First-principles data

With transition-state theory on r2SCAN+rVV10, we obtain for the reaction O-Ta(NMe2)4* + H → O-Ta(NMe2)3* + HNMe2 (ligand's removal by a hydrogen atom; following O-H* + Ta(NMe2)5 → O-Ta(NMe2)4* + HNMe2; the grafted Ta is bonded to one O of the surface) on α-cristobalite SiO2(101) with 4.9 single silanols per nm² (1.63 nm² cell) (remark: not checked against measurements; an electron probably moves on adsorption; the surface has already gained unpaired spins) a log10 k_ads→TS (k in s⁻¹) at 100 °C of 8.1, a log10 k_ads→TS (k in s⁻¹) at 200 °C of 9.2, a log10 k_ads→TS (k in s⁻¹) at 300 °C of 9.9 and a log10 k_ads→TS (k in s⁻¹) at 400 °C of 10.4.
Calculations on the reaction SiHCl3(g) → SiHCl2* + Cl* (dissociative adsorption) at the two atoms of one dimer (bare Si and bare Si) on H-passivated Si0.5Ge0.5(001)-2×1, except at the reaction site, pseudomorphic to Si with −2.0% in-plane strain (2.36 nm² cell) with transition-state theory on r2SCAN+rVV10 (remark: this method missed its lab check on barriers; one random arrangement of the alloy) yield a log10 k_ads→TS (k in s⁻¹) at 800 °C of 10.6 and a log10 k_ads→TS (k in s⁻¹) at 1000 °C of 10.8.
Calculations on the reaction AsH3(g) → AsH2* + H* (dissociative adsorption) at the two atoms of one dimer (bare Ge and bare Ge) on Ge(001)-(2×1):Cl surface, apart from the reacting sites (2.56 nm² cell) with transition-state theory on r2SCAN+rVV10 (remark: this method missed its lab check on barriers) yield a log10 k_ads→TS (k in s⁻¹) at 300 °C of 6.0, a log10 k_ads→TS (k in s⁻¹) at 400 °C of 7.0 and a log10 k_ads→TS (k in s⁻¹) at 500 °C of 7.7.
With transition-state theory on HSE06-D3(BJ)//r2SCAN+rVV10, we obtain for the reaction Br* + H* → HBr(g) (recombinative desorption) at the two atoms of one dimer (Si-Br and Si-H) on Si(001)-(2×1):H surface, apart from the reacting sites (2.36 nm² cell) (remark: r2SCAN+rVV10 missed its lab check on barriers; a lower path may exist; the products lie above the transition state) a log10 of k in 1/s for the activated step at a temperature of 400 °C of -7.5, a log10 of k in 1/s for the activated step at a temperature of 600 °C of -2.5, a log10 of k in 1/s for the activated step at a temperature of 800 °C of 0.7 and a log10 of k in 1/s for the activated step at a temperature of 1000 °C of 2.9.
Calculations on the etch step *Ga + *OH + HF(g) + HF(g) → *Ga-F + HF(g) + H2O(g) (HF turning OH into H2O, with a second HF as the proton's relay) on GaAs(110), with one OH on each top Ga and one H on each top As (1.35 nm² cell) with transition-state theory on rev-vdW-DF2//r2SCAN+rVV10 (remark: not checked against measurements; the products lie above the transition state; the surface is metastable, as it has a lower form) yield a log10 k_ads→TS (s⁻¹) at 25 °C, adsorbed state as reactant of 9.5, a log10 k_ads→TS (s⁻¹) at 250 °C, adsorbed state as reactant of 10.4 and a log10 k_ads→TS (s⁻¹) at 600 °C, adsorbed state as reactant of 10.9.